{"formula": "titanium orthosilicate (TiSiO4)", "sg": "I-4", "xc": "DFT-r2SCAN", "highest piezoelectric coupling k² for thickness-longitudinal vibration [%]": 1.3, "maximum longitudinal piezoelectric stress coefficient [C/m²]": 0.14, "maximum effective transverse piezoelectric coefficient e31,f [C/m²]": 0.17, "maximum piezoelectric energy-harvesting FOM (e31,f)²/(ε_0ε_r) [GPa]": 0.7, "hydrostatic piezoelectric coefficient d_h [pC/N]": 0.0, "maximum thickness-shear electromechanical coupling coefficient k² [%]": 2.3}